HSE06 on r2SCAN geometries predicts that an H atom (neighbours Zn at 1.68 Å (which has 4 O), In at 1.74 Å (4 O); nearest O at 2.44 and 2.45 Å) at interstitial H (charge -1; as H on metal; nearest metals Zn at 1.7 Å, In at 1.7 Å, Zn at 2.5 Å, In at 3.1 Å and In at 3.3 Å) in amorphous In-Ga-Zn oxide (In:Ga:Zn = 5:1:3) (remark: such values missed their lab check, which had only other elements; a learned potential made the glass; usually not the lowest form at this charge) has a ²H C_Q of 0.099 MHz and a η$_{Q}$ of 0.05.

DFT-r2SCAN gives an H atom (neighbours Zn at 1.71 Å (which has 4 O), Ga at 1.80 Å (4 O); nearest O at 2.43 and 2.44 Å) at interstitial H (charge -1; as H on metal; nearest metals Zn at 1.7 Å, Ga at 1.8 Å, Zn at 2.7 Å, Ga at 2.9 Å and Zn at 3.0 Å) in amorphous InGaZnO4 (remark: such values missed their lab check, which had only other elements; a learned potential made the glass; usually not the lowest form at this charge; the sign means little, as η is near 1) a ²H C_Q of 0.037 MHz and a η$_{Q}$ of 0.90.

HSE06 on r2SCAN geometries predicts that an H atom (neighbours In at 1.94 Å (which has 4 O), In at 2.02 Å (4 O), In at 2.15 Å (5 O); nearest O at 2.46 and 2.76 Å) at an O vacancy holding two H (charge 0; as two H on metals; the missing O was bonded to 4 In; nearest metals In at 1.9 Å, In at 2.2 Å, In at 2.4 Å, In at 2.4 Å and Ga at 3.4 Å) in amorphous In-Ga-Zn oxide (In:Ga:Zn = 3:1:2) (remark: such values missed their lab check, which had only other elements; a learned potential made the glass) has a ²H C_Q of 0.043 MHz and a η$_{Q}$ of 0.74.

LAK on r2SCAN geometries gives an H atom (of a hydroxyl; nearest O at 0.970 and 1.91 Å; its O has In at 2.08 Å (which has 5 O), In at 2.13 Å (6 O)) at interstitial H (charge +1; as a hydroxyl; nearest metals In at 2.5 Å, In at 2.7 Å, Ga at 2.7 Å, In at 2.8 Å and In at 2.9 Å) in a-In–Ga–Zn–O with cation ratio In:Ga:Zn = 10:1:1 (remark: such values missed their lab check, which had only other elements; a learned potential made the glass; includes a lasting rearrangement of the glass) a ²H C_Q of 0.280 MHz and a η$_{Q}$ of 0.01.

HSE06 on r2SCAN geometries gives an H atom (of a hydroxyl; nearest O at 0.974 and 1.89 Å; its O has In at 2.17 Å (which has 5 O), In at 2.32 Å (6 O), In at 2.34 Å (6 O)) at interstitial H (charge +1; as a hydroxyl; nearest metals Zn at 2.4 Å, In at 2.4 Å, In at 2.7 Å, In at 2.8 Å and In at 3.0 Å) in amorphous In-Ga-Zn oxide (In:Ga:Zn = 4:2:3) (remark: such values missed their lab check, which had only other elements; a learned potential made the glass) a ²H C_Q of 0.266 MHz and a η$_{Q}$ of 0.07.

HSE06 on r2SCAN geometries predicts that an H atom (neighbours Ga at 1.54 Å (which has 3 O); nearest O at 2.35 and 2.60 Å) at interstitial H (charge -1; as H on metal; nearest metals Ga at 1.5 Å, Ga at 2.5 Å, In at 2.6 Å, In at 3.0 Å and In at 3.1 Å) in a-In–Ga–Zn–O with cation ratio In:Ga:Zn = 2:2:1 (remark: such values missed their lab check, which had only other elements; a learned potential made the glass; usually not the lowest form at this charge; includes a lasting rearrangement of the glass) has a ²H C_Q of 0.084 MHz and a η$_{Q}$ of 0.06.

LAK on r2SCAN geometries gives an H atom (neighbours Ga at 1.55 Å (which has 3 O); nearest O at 2.57 and 2.66 Å) at an O vacancy holding two H (charge 0; as two H on metals; the missing O was bonded to 1 In, 2 Ga and 1 Zn; nearest metals Ga at 1.8 Å, Ga at 2.1 Å, In at 2.1 Å, Zn at 2.6 Å and Zn at 3.6 Å) in a-In–Ga–Zn–O with cation ratio In:Ga:Zn = 1:2:1 (remark: such values missed their lab check, which had only other elements; a learned potential made the glass) a ²H C_Q of 0.082 MHz and a η$_{Q}$ of 0.02.

LAK on r2SCAN geometries predicts that an H atom (neighbours Zn at 1.69 Å (which has 3 O), Zn at 2.06 Å (4 O); nearest O at 2.79 and 2.85 Å) at interstitial H (charge -1; as H on metal; nearest metals Zn at 1.7 Å, Zn at 2.1 Å, Ga at 2.5 Å, In at 3.2 Å and Zn at 3.4 Å) in a-In–Ga–Zn–O with cation ratio In:Ga:Zn = 1:3:2 (remark: such values missed their lab check, which had only other elements; a learned potential made the glass; usually not the lowest form at this charge) has a ²H C_Q of 0.050 MHz and a η$_{Q}$ of 0.16.